Computed values

## orthorhombic Ba1 Mg1 Sr1 (Imma)
MS-PBEl results
mean density of states in a window of roughly ±0.2 eV centred on E<sub>F</sub>: 1.326 states/eV per atom

## tetragonal Al1 Hf1 V1 (P4/nmm)
DFT (PBEsol) results
remark: doubtful: the cell is unstable against strain in DFT
elastic tensor component C<sub>11</sub>: 135.4 GPa
elastic tensor component C<sub>12</sub>: 167.0 GPa
elastic tensor component C<sub>13</sub>: 102.6 GPa
elastic tensor component C<sub>33</sub>: 233.0 GPa
elastic tensor component C<sub>44</sub>: 81.69 GPa